a free-standing (-101) slab of monoclinic (P21/c) Hf₀.₅Zr₀.₅O₂ with 8 cation layers (alternating Hf and Zr planes, bare surfaces) was studied in one-shot HSE06 on r2SCAN+rVV10 orbitals and geometries (remark: this method missed its lab check; the k-mesh can miss a band edge), where its bulk-referenced ionization potential (average of the two surfaces) equals 7.44 eV. Within one-shot HSE06 on r2SCAN+rVV10 orbitals and geometries, a free-standing (001) slab of polar orthorhombic (Pca21) HfO₂ with 6 cation layers (polar axis [001], 26 Å² surface cell with 1 × (N substituted for O on the P+ surface, H⁺ adsorbed on the P− surface)) (remark: this method missed its lab check; sensitive to the arrangement of H; the k-mesh can miss a band edge) is found to have a depth of the bulk valence band maximum below the vacuum level of the positive polar face of 8.19 eV and an ionisation potential from the bulk valence band maximum at the negatively polarised face of 7.63 eV. a free-standing (112) slab of tetragonal (P42/nmc) ZrO₂ with 16 cation layers (clean slab, indexed to a 3.6 × 3.6 × 5.2 Å bulk cell) was studied in one-shot HSE06 on r2SCAN+rVV10 orbitals and geometries (remark: not checked against measurements; the k-mesh can miss a band edge), where its average ionization potential of the two surfaces equals 7.08 eV, its electron affinity E_vac − E_C (avg. of both sides) equals 1.92 eV and its computed band gap E_g (counting any surface states) equals 5.15 eV. Within one-shot HSE06 on r2SCAN+rVV10 orbitals and geometries, an unsupported ultrathin film of rutile-phase TiO₂ (P42/mnm) consisting of 6 cation planes parallel to (100) (2×2 supercell, 2 × (O adsorbed as peroxide) per 54 Å² cell on each surface) (remark: this method missed its lab check; the k-mesh can miss a band edge) is found to have a bulk-referenced ionization potential (average of the two surfaces) of 8.42 eV.